SevenNet-l3i5 (machine-learned potential) predicts that the indium tin antimonide InSnSb [P3m1, #156] (at the lattice parameters of AuSnSb) (remark: without LO-TO splitting) has a highest optical phonon frequency at Γ of 133 1/cm.
r²SCAN predicts that the zirconium germanide ZrGe [Cmcm, #63] (+3% (001) biaxial strain, out-of-plane dimension fixed) (remark: without LO-TO splitting) has a highest optical phonon frequency at Γ of 231 1/cm.
r²SCAN gives Ga₂In₂AsSb₃ [Pmm2, #25] (biaxial ε∥ = +2%, (100) plane) (remark: without LO-TO splitting) a highest optical phonon frequency at Γ of 220 1/cm.
PET-MAD-S 1.6 (machine-learned potential) gives MgSiAs₂ [Pna2₁, #33] (remark: without LO-TO splitting) a highest optical phonon frequency at Γ of 400 1/cm.